scheelite-type BiAsO₄ by DFT-PBEsol => bulk modulus 140 GPa
TiSi₂C₃ [Imm2, #44] by SevenNet-0 (machine-learned potential) => bulk modulus 201 GPa
ZrZn₅ [Cmmm, #65] by hybrid DFT (HSE06) => bulk modulus 90 GPa
ordered Nb₀.₅Ta₀.₅Mo₂ [Cmmm, #65] by DFT-PBEsol => bulk modulus 254 GPa
InAlBP₃ [Cm, #8] by PBEsol+D3 => bulk modulus 96 GPa
LaIrAl6 [P4/mmm] by DFT-PBEsol => bulk modulus 97 GPa
HfTiSnO6 [P312] by DFT-PBEsol => bulk modulus 203 GPa
BaLaNi2As2 [P-3m1] by HISS => bulk modulus 85 GPa
Zr₄SiC₂S [P6̄m2, #187] by DFT-PBEsol => bulk modulus 170 GPa
La₂SbTe [R3̄m, #166] by hybrid DFT (HSE06) => bulk modulus 57 GPa
NbAg₃Au [Cm, #8] by PET-OMat-S (machine-learned potential) => bulk modulus 120 GPa
TiVCu₂Ge₄ [P4mm, #99] by DFT-PBEsol => bulk modulus 139 GPa
CdZn₂STe₂ [I4̄m2, #119] by DFT-PBEsol => bulk modulus 53 GPa
InGa₃Al₄Sb₈ [R3m, #160] by DFT (r2SCAN) => bulk modulus 53 GPa
Zr2NiSb [Amm2] by DFT-PBEsol => bulk modulus 135 GPa
LaLi₄In [Cmmm, #65] by PET-OMAD-S (machine-learned potential) => bulk modulus 24 GPa